r2SCAN+D3(BJ)-ATM predicts that Ba (space group Im3̄m, cubic) (+3% (001) biaxial strain, out-of-plane dimension fixed) has a N(E) within ~0.2 eV of E_F of 1.285 states/eV per atom, a mean Fermi speed of 3.751 10⁵ m/s, an isotropically averaged Drude plasma energy of 2.766 eV, an ab-plane unscreened plasma frequency of 2.785 eV, an intraband plasma energy for polarisation parallel to the c axis of 2.728 eV and a product of resistivity and electron mean free path, averaged over directions of 27.27 10⁻¹⁶ Ω m².

vdW-DF2 predicts that BaAgAuGa2 (space group Imm2) has a N(E) within ~0.2 eV of E_F of 0.472 states/eV per atom.